DFT results

## rutile tin(IV) oxide, Mn$_\text{Sn}$, charge -1, spin 2, about C2h symmetry, nucleus: Sn with 6 O at 2.00 to 2.08 Å, 3.71 Å from the atom with the most spin, mean of 2 alike
DD-PBE0 on HSE06 geometries results
remark: rough, as it's sensitive to the k-mesh; the isotropic part lacks core polarization
isotropic ¹¹⁹Sn hyperfine coupling a: -27.7 MHz
axial ¹¹⁹Sn hyperfine coupling b (A∥ = a + 2b): -1.12 MHz